Simulation summary

solid Al(C2H6Te)Cl3 (C2H6Te has SMILES C[Te]C), molecular crystal, space group Pbcm, 4 formula units per primitive cell; PBE0-D4//rev-vdW-DF2 (remark: the same calculation in rev-vdW-DF2 missed its lab check on differences between like compounds); static sublimation energy without vibrational contributions 104.7 kJ/mol; heat of sublimation at 298 K 99.1 kJ/mol; van der Waals (D4) contribution to the static-lattice sublimation energy 85.6 kJ/mol
bare Pt(111) surface, tricarbonyl(cycloheptatriene)molybdenum adsorbed, 1.07 nm² cell, gas at 10 Pa; transition-state theory on rev-vdW-DF2//r²SCAN+rVV10 (remark: this method missed its lab check on desorption; a lower, reacted state exists; crowded by its periodic images; its electronic state is in doubt; the adsorbed molecule has a nearly broken bond); lg θeq for molecular adsorption at 250 °C, with no reactions considered 0.0
the reaction Ta(NH2)Br5* → Ta(NH)Br5* + H* on N-terminated ε-TaN(10-11); r²SCAN+rVV10//rev-vdW-DF2 (remark: the same calculation in rev-vdW-DF2 missed its lab check; a lower path, on which other bonds change too, may exist; the barrier may be far too high, as the path may not begin at the reactant's lowest pose); activation energy from the adsorbed reactant 0.88 eV
interstitial fluorine at the (131) twin boundary in C54 TiSi2, one solute atom per 0.73 nm², with a the shortest axis and c the longest; RPBE (remark: not checked against measurements); most negative segregation energy from an interstitial site in bulk TiSi2 (negative if segregation is favoured) -0.98 eV
the first intermediate in the aqueous cleavage of the Si-Si bond of SiHF-Si on an edge of a ten-atom cage cut from silicon and capped with H, as on a (100) face (a cluster model of silicon) by HF, 3 further explicit waters, etchant at 1 mol/L, associative path; at this point: adduct; B3LYP-D4/C-PCM; internuclear distance of the scissile Si–Si bond to the leaving group 2.355 Å
amorphous In-Ga-Zn-O (In:Ga:Zn = 2:1:3), O atom (neighbours Ga at 1.90 Å (which has 5 O), In at 2.06 Å (4 O), In at 2.18 Å (6 O); 2.57 Å from the defect) at interstitial H (charge -1; as H on metal; nearest metals Zn at 1.7 Å, In at 2.0 Å, Zn at 3.0 Å, In at 3.0 Å and Zn at 3.5 Å); DFT-r2SCAN (remark: not checked against measurements; a learned potential made the glass; usually not the lowest form at this charge; without the cell's charged background, about 0.2 eV higher per unit of positive charge; with the core hole its sign may differ); initial-state ΔBE(O 1s) vs. the O mean in the defect-free film -0.34 eV; O 1s binding energy shift without final-state effects, relative to the same atom in the absence of the defect -0.47 eV
3C-SiC (F-43m), Sc on Si's site; DFT-HSE06 (remark: a further charge may be stable; not checked against measurements); maximum stable charge state 0.00 e; lowest charge state that is stable -1 e
zinc-doped TiO2 anatase (1 Zn in place of titanium and 1 vacant oxygen site in 12 formula units), lowest arrangement found, stress-free, space group Cm, the ideal anatase cell's axes a ≤ b; r²SCAN+rVV10 (remark: not checked against measurements; an anion lies between two sites, so this means little; includes local shifts around the defects); avg. Ti polar shift ∥ a 0.000 Å; mean polar displacement Δ_Ti along b 0.008 Å; c component of the average Ti polar displacement 0.015 Å; ionic polarization calculated from formal charges 4.2 μC cm⁻²